Relaxed structures from a DFT study of Mg on Zn's site at the S core of the 30° Shockley partial in ZnS (F-43m)

They can include metastable forms and reference structures, such as a clean host or a free molecule. Learned potentials proposed many of the starting structures, and made any amorphous part.

The defect in the dipole's cell (MgS288Zn287, charge +2), relaxed in r2SCAN:
576
Lattice="20.4859 -18.6917 0.9476 19.2474 18.6917 -1.1336 0 0 15.2456" pbc="T T T"
Zn 12.67 9.683 -0.461
Zn 25.898 9.759 -0.523
S 12.693 12.037 -0.461
S 25.896 12.076 -0.486
S 21.55 5.831 -0.362
Zn 17.114 6.585 -0.363
Zn 23.73 6.635 -0.421
S 17.101 8.922 -0.398
S 23.712 8.957 -0.44
Zn 19.301 9.708 -0.392
S 19.315 12.043 -0.373
Zn 14.912 12.799 -0.386
Zn 21.514 12.84 -0.4
Zn 21.61 3.505 -0.276
S 21.554 15.172 -0.333
Zn 17.18 15.935 -0.295
S 17.409 -0.398 -0.056
S 24.026 -0.4 -0.072
Zn 19.591 0.386 -0.083
Zn 26.156 0.444 -0.103
S 22.013 -3.502 0.097
Zn 17.563 -2.726 0.102
Zn 24.206 -2.738 0.116
S 15.375 -3.499 0.189
S 28.755 -3.443 0.219
Zn 15.444 -5.828 0.26
Zn 28.741 -5.828 0.305
Zn 10.994 -2.689 0.307
S 13.25 -6.604 0.398
Zn 30.994 -2.776 0.541
Zn 8.849 -5.852 0.552
S 8.841 -3.54 0.622
S 35.444 -3.546 0.63
Zn 4.506 -2.711 0.751
S 31.182 -0.398 0.811
S 37.778 -0.416 0.771
Zn 9.045 0.366 0.774
Zn 35.609 0.38 0.809
S 4.584 -0.378 0.9
Zn 2.414 0.413 0.94
S 35.75 2.709 0.987
Zn 4.823 3.527 1.085
Zn 31.471 3.609 1.116
S 9.317 2.686 1.175
S 31.447 5.907 1.186
Zn 7.111 6.617 1.226
Zn 29.258 0.634 1.317
S 29.256 2.879 1.349
Zn 11.563 3.406 1.434
S 11.558 5.77 1.404
Zn 27.019 6.693 1.358
S 27.013 9 1.372
Zn 24.809 12.866 1.432
S 24.851 5.861 1.482
Zn 13.769 6.554 1.491
Zn 20.429 6.606 1.542
S 13.777 8.905 1.452
S 20.412 8.937 1.512
Zn 15.986 9.684 1.505
Zn 22.604 9.736 1.471
S 16.01 12.028 1.519
S 22.615 12.065 1.497
Zn 18.218 12.815 1.537
S 16.102 2.704 1.606
S 22.73 2.718 1.637
Zn 18.297 3.484 1.635
Zn 24.883 3.545 1.558
S 18.236 5.816 1.55
S 18.268 15.153 1.603
Zn 20.477 15.958 1.585
S 20.722 -0.402 1.827
S 27.329 -0.381 1.828
Zn 16.249 0.378 1.825
Zn 22.89 0.395 1.812
S 14.053 -0.391 1.878
S 23.085 -15.945 2.024
S 18.683 -3.507 2.008
S 25.363 -3.486 2.037
Zn 20.872 -2.733 1.986
Zn 18.71 -15.178 2.064
S 18.768 -12.847 2.132
S 25.375 -12.825 2.111
Zn 20.974 -12.056 2.103
S 20.994 -9.721 2.121
Zn 23.198 -8.944 2.124
S 23.193 -6.602 2.089
Zn 18.752 -5.838 2.093
Zn 25.396 -5.84 2.125
Zn 14.235 -2.713 2.082
Zn 27.572 -2.75 2.087
Zn 14.409 -12.027 2.219
S 27.623 -9.723 2.181
Zn 16.59 -8.938 2.172
S 16.556 -6.612 2.157
S 29.853 -6.609 2.229
S 14.388 -9.711 2.262
Zn 29.839 -8.976 2.277
Zn 12.125 -5.784 2.296
S 12.044 -3.454 2.27
Zn 9.969 -8.925 2.397
S 9.949 -6.612 2.447
Zn 32.078 -5.883 2.389
S 32.115 -3.521 2.45
Zn 34.355 -2.773 2.538
S 5.597 -3.498 2.638
Zn 7.802 -2.713 2.558
S 7.95 -0.383 2.698
S 34.486 -0.425 2.703
Zn 32.356 0.429 2.739
Zn 38.886 0.39 2.685
S 1.331 -0.396 2.837
Zn 5.765 0.411 2.771
Zn 34.699 3.522 2.9
S 5.936 2.745 2.986
S 32.483 2.739 3.004
Zn 8.172 3.495 3.05
S 8.216 5.84 3.139
Zn 30.349 6.685 3.106
Zn 28.118 3.644 3.266
S 28.142 5.933 3.251
Zn 10.445 6.56 3.295
S 10.458 8.922 3.25
Zn 25.897 9.762 3.288
S 25.895 12.079 3.33
S 12.735 2.663 3.389
S 14.901 5.794 3.41
S 21.548 5.831 3.45
Zn 17.105 6.578 3.447
Zn 23.728 6.636 3.389
S 17.098 8.917 3.413
S 23.711 8.958 3.372
Zn 12.671 9.681 3.351
Zn 19.299 9.707 3.418
S 12.694 12.036 3.351
S 19.318 12.043 3.438
Zn 14.912 12.798 3.424
Zn 21.518 12.842 3.41
S 26.007 2.749 3.466
Zn 14.942 3.453 3.488
Zn 21.608 3.504 3.534
S 21.568 15.176 3.478
Zn 17.181 15.934 3.514
S 19.43 2.709 3.553
S 17.414 -0.404 3.724
S 24.026 -0.402 3.729
Zn 19.593 0.383 3.711
Zn 26.155 0.443 3.703
Zn 12.937 0.348 3.804
Zn 21.998 -15.168 3.937
S 22.012 -3.504 3.897
Zn 17.552 -2.731 3.901
Zn 24.205 -2.739 3.922
S 19.787 -15.967 3.962
S 22.066 -12.832 4.005
Zn 17.686 -12.059 4.042
Zn 24.278 -12.053 4.018
S 24.307 -9.71 4.033
Zn 19.89 -8.948 4.026
S 19.87 -6.615 3.995
S 26.528 -6.589 4.042
Zn 22.067 -5.842 3.987
S 15.365 -3.51 3.978
S 28.754 -3.443 4.03
S 15.481 -12.848 4.106
S 17.689 -9.731 4.066
Zn 26.518 -8.945 4.08
Zn 15.44 -5.835 4.06
Zn 28.741 -5.828 4.117
Zn 13.279 -8.924 4.168
S 13.242 -6.602 4.179
S 11.079 -9.698 4.287
Zn 11.016 -2.707 4.267
Zn 8.847 -5.847 4.371
S 35.445 -3.547 4.441
Zn 30.993 -2.776 4.352
S 8.845 -3.534 4.452
Zn 4.523 -2.709 4.561
S 31.181 -0.399 4.621
S 37.778 -0.416 4.578
Zn 9.028 0.412 4.634
Zn 35.609 0.382 4.619
S 4.652 -0.374 4.68
Zn 2.463 0.406 4.733
S 11.078 -0.501 4.778
S 35.749 2.711 4.796
Zn 4.83 3.519 4.896
Zn 31.469 3.603 4.926
S 9.274 2.729 4.98
S 31.445 5.899 4.995
Zn 7.11 6.616 5.042
Zn 29.255 0.629 5.127
S 29.253 2.875 5.159
Zn 11.533 3.381 5.233
S 11.555 5.752 5.221
Zn 27.019 6.687 5.168
S 27.01 8.994 5.182
Zn 24.804 12.864 5.246
S 24.85 5.859 5.291
Zn 13.763 6.544 5.302
S 13.775 8.897 5.264
S 20.408 8.936 5.323
Zn 15.983 9.679 5.315
Zn 22.601 9.734 5.282
S 16.009 12.024 5.33
S 22.61 12.063 5.311
Zn 18.217 12.813 5.346
S 16.107 2.694 5.415
S 22.735 2.718 5.445
Zn 18.299 3.486 5.445
Zn 24.886 3.544 5.367
S 18.233 5.816 5.361
Zn 20.427 6.606 5.352
S 18.268 15.152 5.412
Zn 20.476 15.959 5.39
S 20.738 -0.402 5.621
S 27.324 -0.383 5.638
Zn 16.357 0.37 5.65
Zn 22.903 0.395 5.616
S 14.209 -0.434 5.731
S 23.095 -15.95 5.836
S 18.694 -3.513 5.8
S 25.36 -3.487 5.847
Zn 20.88 -2.733 5.788
Zn 18.711 -15.177 5.873
S 18.766 -12.846 5.942
S 25.377 -12.832 5.922
Zn 20.972 -12.056 5.912
S 20.99 -9.72 5.932
Zn 23.195 -8.944 5.935
S 16.563 -6.628 5.949
S 23.19 -6.601 5.9
Zn 18.756 -5.844 5.896
Zn 25.394 -5.841 5.936
Zn 27.568 -2.751 5.897
Zn 14.294 -2.748 5.913
Zn 14.411 -12.046 6.019
S 14.393 -9.733 6.048
S 27.622 -9.724 5.996
Zn 16.592 -8.952 5.975
S 29.852 -6.609 6.041
Zn 29.838 -8.976 6.089
Zn 12.161 -5.882 6.126
Zn 9.968 -8.942 6.208
Zn 32.077 -5.884 6.199
S 12.129 -3.571 6.157
S 9.954 -6.63 6.26
S 32.114 -3.522 6.261
Zn 34.354 -2.773 6.348
Zn 7.793 -2.713 6.373
S 5.592 -3.501 6.46
S 34.484 -0.425 6.511
Zn 32.355 0.427 6.55
Zn 38.893 0.39 6.485
S 1.341 -0.394 6.624
S 7.906 -0.381 6.558
Zn 5.726 0.411 6.616
Zn 34.697 3.521 6.711
S 5.925 2.745 6.811
S 32.482 2.737 6.815
Zn 8.159 3.498 6.88
Zn 30.346 6.668 6.917
S 8.212 5.838 6.962
Zn 28.117 3.637 7.078
S 28.138 5.925 7.062
Zn 10.442 6.557 7.104
S 10.456 8.918 7.061
Zn 25.895 9.753 7.097
S 25.891 12.07 7.142
S 12.717 2.604 7.209
S 14.892 5.774 7.221
Zn 23.731 6.635 7.2
S 17.092 8.908 7.225
S 23.709 8.956 7.183
Zn 12.669 9.679 7.16
Zn 19.293 9.702 7.23
S 12.692 12.033 7.162
S 19.311 12.038 7.249
Zn 14.911 12.797 7.234
Zn 21.51 12.837 7.222
S 26.006 2.747 7.278
Zn 14.939 3.432 7.293
Zn 21.62 3.51 7.343
S 21.551 5.834 7.259
Zn 17.098 6.568 7.258
S 21.551 15.171 7.29
Zn 17.178 15.934 7.321
S 19.445 2.714 7.359
S 17.508 -0.416 7.539
S 24.025 -0.4 7.543
Zn 19.665 0.392 7.526
Zn 26.155 0.441 7.515
Zn 13.123 0.343 7.628
Zn 22 -15.169 7.745
S 22.01 -3.501 7.708
Zn 17.608 -2.743 7.712
Zn 24.204 -2.739 7.733
S 19.788 -15.967 7.772
S 22.065 -12.833 7.814
Zn 24.277 -12.055 7.827
S 24.304 -9.711 7.844
Zn 19.885 -8.947 7.837
S 19.866 -6.612 7.807
Zn 22.064 -5.84 7.798
S 15.439 -3.557 7.785
S 28.752 -3.443 7.841
S 15.477 -12.849 7.918
Zn 17.683 -12.059 7.853
S 17.684 -9.73 7.879
Zn 26.516 -8.947 7.894
S 26.526 -6.589 7.854
Zn 15.472 -5.88 7.871
Zn 28.738 -5.828 7.928
Zn 13.299 -9.007 7.974
S 13.293 -6.7 7.981
S 11.078 -9.717 8.099
Zn 11.048 -2.928 8.102
Zn 8.845 -5.879 8.178
Zn 30.992 -2.777 8.164
S 8.835 -3.557 8.267
S 35.443 -3.549 8.25
Zn 4.501 -2.711 8.374
S 31.181 -0.4 8.434
S 37.776 -0.415 8.378
Zn 35.607 0.382 8.426
S 4.602 -0.378 8.5
Zn 2.425 0.41 8.543
Zn 8.849 0.402 8.532
S 35.747 2.712 8.608
Zn 4.822 3.524 8.719
Zn 31.469 3.598 8.739
S 11 -0.597 8.812
S 9.286 2.691 8.799
S 31.445 5.894 8.809
Zn 29.255 0.627 8.941
Zn 7.109 6.612 8.866
S 29.253 2.872 8.972
S 11.553 5.744 9.028
Zn 27.018 6.681 8.98
S 27.007 8.988 8.993
Zn 11.557 3.381 9.065
S 24.85 5.858 9.103
Zn 13.763 6.543 9.112
S 13.772 8.894 9.073
S 20.407 8.936 9.135
Zn 15.981 9.678 9.126
Zn 22.6 9.729 9.095
S 16.004 12.022 9.14
S 22.602 12.056 9.122
Zn 24.795 12.848 9.058
S 16.126 2.699 9.219
Zn 18.318 3.493 9.25
Zn 24.888 3.543 9.18
S 18.238 5.82 9.17
Zn 20.432 6.607 9.163
Zn 18.212 12.811 9.158
S 18.256 15.15 9.222
Zn 20.462 15.957 9.202
S 22.737 2.72 9.259
Zn 16.453 0.391 9.43
Zn 22.913 0.398 9.439
S 14.32 -0.469 9.468
S 20.75 -0.399 9.458
S 27.323 -0.383 9.451
S 18.709 -3.513 9.632
Zn 20.894 -2.731 9.609
S 23.086 -15.947 9.651
Zn 18.708 -15.175 9.682
S 25.373 -12.829 9.736
Zn 20.969 -12.054 9.721
S 20.987 -9.717 9.744
Zn 23.192 -8.942 9.745
S 23.186 -6.599 9.711
Zn 18.763 -5.845 9.717
Zn 25.391 -5.839 9.748
S 25.358 -3.485 9.66
Zn 14.369 -2.799 9.697
Zn 27.567 -2.751 9.709
S 18.762 -12.844 9.754
Zn 14.414 -12.057 9.841
S 27.621 -9.728 9.809
Zn 16.594 -8.958 9.796
S 16.571 -6.633 9.782
S 14.397 -9.746 9.884
Zn 29.836 -8.976 9.9
S 29.851 -6.61 9.851
Zn 12.192 -6.03 9.909
S 12.242 -3.731 9.886
Zn 9.964 -8.96 10.021
Zn 32.076 -5.884 10.01
S 9.955 -6.645 10.071
S 32.114 -3.522 10.072
Zn 34.355 -2.773 10.159
Zn 7.747 -2.733 10.182
S 5.562 -3.52 10.269
S 34.488 -0.425 10.322
Zn 38.871 0.392 10.295
S 1.313 -0.395 10.433
S 7.798 -0.42 10.406
Zn 5.658 0.42 10.439
Zn 32.357 0.427 10.363
Zn 34.698 3.521 10.527
S 5.928 2.746 10.627
S 32.483 2.737 10.629
Zn 8.182 3.465 10.72
Zn 30.348 6.67 10.731
S 8.217 5.815 10.775
S 11.159 -0.644 10.935
Zn 28.118 3.638 10.891
S 28.14 5.926 10.875
Zn 10.442 6.556 10.915
S 10.455 8.917 10.869
Zn 25.901 9.76 10.91
S 25.902 12.079 10.949
S 12.777 2.656 11.013
S 14.91 5.803 11.03
Zn 23.733 6.637 11.012
S 17.097 8.919 11.036
S 23.714 8.959 10.994
Zn 12.669 9.68 10.971
Zn 19.298 9.706 11.042
S 12.692 12.034 10.972
Zn 14.91 12.797 11.046
Zn 21.506 12.836 11.034
S 26.006 2.747 11.092
Zn 14.983 3.472 11.104
S 21.553 5.835 11.071
Zn 17.114 6.583 11.07
S 19.308 12.04 11.061
S 21.535 15.168 11.1
Zn 17.177 15.935 11.136
S 19.443 2.715 11.173
Zn 21.619 3.51 11.156
Zn 13.251 0.387 11.318
Zn 26.157 0.442 11.332
S 17.477 -0.404 11.38
S 24.027 -0.399 11.365
Zn 19.645 0.393 11.354
S 22.013 -3.5 11.531
Zn 17.61 -2.733 11.535
Zn 24.207 -2.738 11.55
S 19.779 -15.965 11.583
Zn 21.989 -15.164 11.556
S 22.061 -12.828 11.624
Zn 24.272 -12.049 11.638
S 19.868 -6.611 11.629
Zn 22.066 -5.84 11.614
S 15.437 -3.539 11.624
S 15.479 -12.849 11.742
Zn 17.683 -12.058 11.669
S 17.685 -9.729 11.702
S 24.303 -9.706 11.654
Zn 19.886 -8.946 11.653
Zn 26.515 -8.944 11.705
S 26.526 -6.588 11.664
Zn 15.469 -5.867 11.694
Zn 28.739 -5.827 11.739
S 28.753 -3.442 11.652
Zn 11.091 -2.959 11.721
Zn 13.3 -8.996 11.809
S 13.29 -6.686 11.832
S 11.081 -9.715 11.913
Zn 8.854 -5.849 11.992
Zn 30.993 -2.777 11.975
S 8.861 -3.515 12.063
S 35.442 -3.548 12.063
Zn 4.482 -2.716 12.185
S 31.183 -0.399 12.246
S 37.776 -0.415 12.198
Zn 35.607 0.381 12.241
S 4.541 -0.383 12.308
Mg 9.186 0.247 12.396
Zn 2.38 0.417 12.355
S 35.747 2.71 12.423
Zn 4.813 3.532 12.525
S 9.362 2.693 12.623
Zn 31.47 3.604 12.552
S 31.447 5.901 12.624
Zn 7.11 6.61 12.671
Zn 29.258 0.631 12.754
S 29.255 2.876 12.785
S 11.571 5.775 12.835
Zn 27.02 6.689 12.792
S 27.013 8.997 12.805
Zn 11.599 3.417 12.886
S 24.851 5.86 12.916
Zn 13.778 6.562 12.926
S 13.778 8.909 12.885
S 20.409 8.935 12.946
Zn 15.987 9.686 12.939
Zn 22.601 9.728 12.906
S 22.602 12.055 12.931
Zn 24.795 12.846 12.867
S 16.118 2.706 13.036
Zn 24.886 3.545 12.993
S 18.239 5.82 12.983
Zn 20.432 6.606 12.975
S 16.008 12.029 12.953
Zn 18.215 12.815 12.972
S 18.26 15.154 13.037
Zn 20.466 15.96 13.02
S 22.733 2.72 13.072
Zn 18.312 3.49 13.066
S 14.162 -0.415 13.288
S 20.733 -0.399 13.28
S 27.328 -0.382 13.265
Zn 16.337 0.385 13.253
Zn 22.9 0.397 13.255
Zn 20.885 -2.73 13.428
S 23.076 -15.943 13.459
Zn 18.706 -15.176 13.497
S 25.371 -12.823 13.544
Zn 20.97 -12.054 13.536
S 23.19 -6.599 13.525
Zn 18.758 -5.839 13.535
S 18.698 -3.506 13.458
S 25.361 -3.485 13.473
Zn 14.304 -2.745 13.499
Zn 27.57 -2.75 13.522
S 18.765 -12.845 13.568
S 20.99 -9.718 13.557
S 27.622 -9.728 13.617
Zn 16.592 -8.944 13.615
Zn 23.195 -8.942 13.558
S 16.564 -6.618 13.608
Zn 25.394 -5.838 13.56
Zn 14.413 -12.042 13.661
S 14.394 -9.729 13.716
Zn 29.838 -8.977 13.71
S 29.852 -6.61 13.662
Zn 12.167 -5.885 13.721
S 12.144 -3.569 13.671
Zn 9.969 -8.937 13.828
Zn 32.077 -5.884 13.821
S 9.959 -6.623 13.876
S 32.114 -3.522 13.883
Zn 34.355 -2.773 13.972
Zn 7.739 -2.724 14.017
S 5.556 -3.525 14.068
S 34.487 -0.425 14.137
Zn 38.875 0.39 14.116
S 7.713 -0.417 14.198
Zn 5.605 0.436 14.221
Zn 32.358 0.429 14.175
S 1.319 -0.393 14.267
Zn 34.699 3.523 14.339
S 32.484 2.739 14.441
S 5.926 2.755 14.424
Zn 8.192 3.468 14.504
Zn 30.349 6.688 14.542
S 8.219 5.82 14.578
Zn 28.118 3.646 14.702
S 28.142 5.934 14.687
Zn 10.444 6.561 14.724
S 10.457 8.922 14.681
S 12.768 2.685 14.828
S 14.911 5.808 14.843
S 10.869 -0.491 14.88
S 26.007 2.75 14.903
Zn 14.967 3.471 14.923
S 19.431 2.711 14.988
Zn 12.958 0.363 15.163
S 19.78 -15.967 15.395
Zn 21.99 -15.165 15.371
S 22.064 -12.83 15.437
S 19.87 -6.612 15.44
Zn 22.068 -5.841 15.426
Zn 17.686 -12.056 15.482
Zn 24.275 -12.05 15.452
S 17.689 -9.728 15.512
S 24.306 -9.707 15.465
Zn 19.889 -8.946 15.465
Zn 26.518 -8.944 15.513
S 26.529 -6.588 15.475
S 15.481 -12.846 15.554
Zn 13.282 -8.926 15.62
S 11.079 -9.695 15.724
